Computed values

L12 TaRh3 [Pm-3m], +2.25% shear strain between [110] and [001] / r2SCAN meta-GGA / mean distance to the nearest neighbour: 2.710 Å / shortest distance from Ta to its first shell of neighbours: 2.710 Å / longest distance from Ta to its first shell of neighbours: 2.754 Å
BaV₂PdO₈ [P3̄, #147], (112̄0) biaxial strain, ε∥ = +2%, ε⊥ = 0 / r2SCAN meta-GGA / mean distance to the nearest neighbour: 1.831 Å / shortest distance from V to its first shell of neighbours: 1.658 Å / longest distance from V to its first shell of neighbours: 1.736 Å
Al₅PSb₄ [I4̄, #82], (001) biaxial strain, ε∥ = +2.4%, ε⊥ = 0 / r2SCAN meta-GGA / mean distance to the nearest neighbour: 2.572 Å / shortest distance from Al to its first shell of neighbours: 2.445 Å / longest distance from Al to its first shell of neighbours: 2.722 Å
TiNi₂Al₃ [P4/mmm, #123], same cell size and shape as CoNi₂Al₃ / r2SCAN meta-GGA / mean distance to the nearest neighbour: 2.431 Å / mean distance from the Ti site to its 8 nearest neighbours: 2.640 Å
YCrF₆ [R3̄, #148] / r2SCAN meta-GGA / mean distance to the nearest neighbour: 1.938 Å / mean distance from the Y site to its 6 nearest neighbours: 2.169 Å
Ti₃MoSi₂ [P3̄m1, #164], same cell size and shape as Ti₃MoAl₂ / r2SCAN meta-GGA / mean distance to the nearest neighbour: 2.652 Å / mean distance from the Si site to its 14 nearest neighbours: 2.989 Å
PtNiCuAl₃ [P3m1, #156], ε = +2.4% along [11̄00], all other strain components zero / r2SCAN meta-GGA / mean distance to the nearest neighbour: 2.521 Å / shortest distance from Pt to its first shell of neighbours: 2.556 Å / longest distance from Pt to its first shell of neighbours: 2.634 Å
PbGe [Imm2], on the lattice of SnGe / r2SCAN meta-GGA / mean distance to the nearest neighbour: 2.528 Å / mean distance from the Pb site to its 4 nearest neighbours: 2.741 Å
CeZrPd₂Sb₂ [C2/m, #12], ε = +3% along [112̄0], all other strain components zero / DFT (PBEsol) / mean distance to the nearest neighbour: 2.807 Å / shortest distance from Pd to its first shell of neighbours: 2.693 Å / longest distance from Pd to its first shell of neighbours: 2.942 Å
Rb₂AgAlBr₆ [Fm3̄m, #225], same cell size and shape as Rb₂AgAlCl₆ / r2SCAN meta-GGA / mean distance to the nearest neighbour: 2.669 Å / mean distance from the Br site to its first shell of neighbours: 2.417 Å
Sc₂InN₃ [P3̄m1, #164], (0001) biaxial strain, ε∥ = -3.6%, ε⊥ = 0 / r2SCAN meta-GGA / mean distance to the nearest neighbour: 2.211 Å / shortest distance from Sc to its first shell of neighbours: 2.196 Å / longest distance from Sc to its first shell of neighbours: 2.221 Å
Au4Sn2Se3STe2 [P1], on the lattice of Ag4Sn2Se3STe2 / DFT (PBEsol) / mean distance to the nearest neighbour: 2.459 Å / mean distance from the Au site to its 4 nearest neighbours: 2.758 Å
In₂Al₅As₄Bi₃ [R3m, #160], same cell size and shape as In₂Al₅As₄Sb₃ / r2SCAN meta-GGA / mean distance to the nearest neighbour: 2.528 Å / mean distance from the Bi site to its 4 nearest neighbours: 2.715 Å
MnS₂ [R3̄m, #166], (0001) biaxial strain, ε∥ = +3.6%, ε⊥ = 0 / r²SCAN+rVV10 / mean distance to the nearest neighbour: 2.370 Å / shortest distance from S to its first shell of neighbours: 2.370 Å / longest distance from S to its first shell of neighbours: 2.370 Å
SrSn₂Se₃ [P3̄m1, #164], same cell size and shape as CaSn₂Se₃ / DFT (PBEsol) / mean distance to the nearest neighbour: 2.968 Å / mean distance from the Sr site to its 6 nearest neighbours: 3.021 Å
RbK₂InCl₄ [P2/m, #10], (001) biaxial strain, ε∥ = +1.5%, ε⊥ = 0 / r2SCAN meta-GGA / mean distance to the nearest neighbour: 3.200 Å / shortest distance from In to its first shell of neighbours: 3.252 Å / longest distance from In to its first shell of neighbours: 3.265 Å
La₂GaCoO₆ [R3̄, #148], same cell size and shape as La₂InGaO₆ / HSE06 hybrid DFT / mean distance to the nearest neighbour: 2.120 Å / mean distance from the Co site to its 6 nearest neighbours: 2.057 Å
pyrite-type SnO2 [Pa-3], +2.25% shear strain between [110] and [001] / HSE06 hybrid DFT / mean distance to the nearest neighbour: 2.068 Å / shortest distance from Sn to its first shell of neighbours: 2.059 Å / longest distance from Sn to its first shell of neighbours: 2.096 Å
K₂PtS₂ [Immm, #71], (010) biaxial strain, ε∥ = +3%, ε⊥ = 0 / r2SCAN meta-GGA / mean distance to the nearest neighbour: 2.773 Å / shortest distance from K to its first shell of neighbours: 3.333 Å / longest distance from K to its first shell of neighbours: 4.159 Å
Ti2LiAl3 [Cmmm], on the lattice of Ti2ZnAl3 / r2SCAN meta-GGA / mean distance to the nearest neighbour: 2.743 Å / mean distance from the Li site to its 12 nearest neighbours: 2.797 Å
PbGe₈Si₃ [P3m1, #156], [11̄00], [112̄0] shear strain component = +2.25% / r2SCAN meta-GGA / mean distance to the nearest neighbour: 2.441 Å / shortest distance from Si to its first shell of neighbours: 2.395 Å / longest distance from Si to its first shell of neighbours: 2.575 Å
Bi₃InS₆ [R3m, #160], (0001) biaxial strain, ε∥ = +4.5%, ε⊥ = 0 / r²SCAN+D3(BJ) / mean distance to the nearest neighbour: 2.764 Å / shortest distance from Bi to its first shell of neighbours: 2.745 Å / longest distance from Bi to its first shell of neighbours: 3.014 Å
c-BN, ε = +2% along [001], all other strain components zero / r2SCAN meta-GGA / mean distance to the nearest neighbour: 1.574 Å / shortest distance from B to its first shell of neighbours: 1.574 Å / longest distance from B to its first shell of neighbours: 1.574 Å
rhombohedral Al₄C₃, (101̄0) biaxial strain, ε∥ = +2%, ε⊥ = 0 / r2SCAN meta-GGA / mean distance to the nearest neighbour: 1.984 Å / shortest distance from Al to its first shell of neighbours: 1.945 Å / longest distance from Al to its first shell of neighbours: 2.207 Å